Computed values

compound	space group	case	method	remark	result
amorphous HfO2 on amorphous SiO2	-	Si atom (bonded to 1 H at 1.45 Å and 3 O at 1.63 to 1.64 Å; bonded to the added H; 0.6 Å into the amorphous SiO2 from the interface) at interstitial H (charge -1; 1.5 Å into the amorphous SiO2 from the interface) in a stack	HSE06 ΔSCF	atoms' shifts narrowly missed their lab check; one small model of the interface; the frozen core made Si's shifts 12% too large in test molecules	XPS binding-energy shift of Si 2p from the same atom's defect-free value -1.28 eV
amorphous In-Zn oxide (In:Zn = 1:3)	-	interstitial H (charge 0; as H on metal; nearest metals Zn at 1.7 Å, Zn at 2.1 Å, Zn at 2.8 Å, Zn at 3.0 Å and Zn at 3.1 Å)	DFT-HSE06	not checked against measurements; a learned potential made the glass; the structure isn't a minimum in HSE06	energy above the mean of the adjacent charge states, positive if this form is never stable, only the hydride counted at -1 1.91 eV
AlN(10-10) with every top-layer Al capped by one F and every top-layer N capped by one H	-	recoil ejection of Al from the surface, kick along the outward normal to the Al atom, which has 4 Al-N bonds to the surface and lies 2.45 Å below the highest atom, 0.93 nm² cell at 0 K, one trajectory after a recoil of 23.61 eV	r2SCAN molecular dynamics	-	F_restoring on Al at t = 4.21 fs 6.11 eV/Å; F_restoring on Al at t = 8.71 fs 4.85 eV/Å; F_restoring on Al at t = 12.7 fs 4.62 eV/Å; F_restoring on Al at t = 17.81 fs 5.45 eV/Å; F_restoring on Al at t = 23.41 fs 4.73 eV/Å; F_restoring on Al at t = 28.55 fs 4.49 eV/Å
α-quartz GeO2	P3121	Pd on Ge's site	DFT-r2SCAN	the spin is unsure	number of unpaired electrons in the +4 charge state 2; number of unpaired electrons in the +3 charge state 3; number of unpaired electrons in the +1 charge state 1; number of unpaired electrons in the 0 charge state 2; number of unpaired electrons in the -1 charge state 1; number of unpaired electrons in the -2 charge state 0.0
hydroxylated monoclinic HfO2 (-111) facet with 2.3 terminal OH and 2.3 μ-OH groups per nm²	-	Cl atom (bonded to Si, and to Hf of the surface; Cl-Si 2.30 Å, Cl-surface Hf 2.69 Å) of intact adsorbed SiMeCl3, coverage 0.76 per nm²	HSE06 ΔSCF on r2SCAN+rVV10 geometries	not checked against measurements; at best metastable, as a reacted form is lower	core-level Cl 2p3/2 binding-energy shift (relative to Cl bonded to Si in gaseous SiMeCl3) -2.26 eV
an O vacancy near the interface of SiO2 on the polar faces of Al0.25Ga0.75N	-	3.6 Å into the amorphous SiO2 from interface 1, the metal face, (0001), of Al0.25Ga0.75N against SiO2, at a site bonded to 2 Si	DFT-HSE06	one site in one model; this method missed its lab check; includes rebonding	vertical transition level relative to the valence band maximum of Al0.25Ga0.75N, q = 0 → +1 -0.12 eV; Franck-Condon shift in the final state of the 0 → +1 charge transition 3.14 eV; configuration coordinate displacement ΔQ for the +1/0 transition 19.9 amu^½ Å
ZnO(0001) (wurtzite), hydroxylated with 5.6 bridging OH/nm²	-	etch step *Zn + *OH + HF(g) + HF(g) → *Zn-F + HF(g) + H2O(g) (HF turning OH into H2O, with a second HF as the proton's relay), 1.08 nm² cell	HSE06-D3(BJ)//r2SCAN+rVV10	not checked against measurements; the polar slab has an unscreened field; the product is barely a minimum	reaction energy from separated reactants to adsorbed products -2.42 eV; energy change on desorption of both gaseous product molecules 2.00 eV
amorphous Ga-Zn oxide (Ga:Zn = 2:1)	-	Ga atom (neighbours O at 1.88, 1.90, 1.97 and 2.01 Å; H at 1.65 Å; nearest metal Ga at 2.94 Å; 1.65 Å from the defect) at an O vacancy holding one H (charge +1; as H on metal; the missing O was bonded to 2 Ga and 1 Zn; nearest metals Zn at 1.7 Å, Ga at 1.8 Å, Ga at 3.1 Å, Ga at 3.3 Å and Ga at 3.3 Å)	LAK ΔSCF on r2SCAN geometries	not checked against measurements; a learned potential made the glass; without the cell's charged background, about 0.2 eV higher per unit of positive charge	ΔEB(Ga 2p) with respect to the pristine-film Ga average 0.08 eV
solid Mn(C5H4tBu)2	-	molecular crystal, space group P21/c, 2 formula units per primitive cell	r2SCAN-D4//rev-vdW-DF2	the same calculation in rev-vdW-DF2 missed its lab check on differences between like compounds; melting and decomposition are ignored; this method overstates metal-organics' vapor pressures, on average over tenfold	log10(p_vap/Pa) at 25 °C 1.1; log10(p_vap/Pa) at 50 °C 2.4; log10(p_vap/Pa) at 100 °C 4.3; log10(p_vap/Pa) at 150 °C 5.8; sublimation temperature at 1 Torr vapor pressure 318 K
V_Si near the Si3N4/Si(001) interface	-	3.8 Å into the Si from interface 1, at a site bonded to 4 Si, Fermi level at the VBM of Si, against Si	DFT-HSE06	one site in one model; the defect moves or rebonds away from this site; includes a wider rearrangement of the stack; the carrier is trapped on other atoms nearby; not converged with the cell's size; not checked against measurements	defect formation energy in charge state 0 2.99 eV
NiCp(NO) adsorbed on Si-terminated NiSi2(111) precovered with 7.8 Cl per nm²	-	1.15 nm² cell	rev-vdW-DF2	an adsorbed state may be short-lived	Bader net charge Q_ads 0.08 e; ΔΦ_ads -0.42 eV; highest harmonic wavenumber of the adsorbate 3162 cm⁻¹
cobalt disilicide (CoSi2)	Fm-3m, No. 225	freestanding 1.24-nm-thick (100)-oriented thin film, 9 atomic layers, both faces Si-terminated, with 7.1 O atoms/nm² adsorbed in an ordered layer on the top face	PBEsol on rescaled r2SCAN geometries	-	N(EF) per atom of the conductor 0.469 states/(eV atom)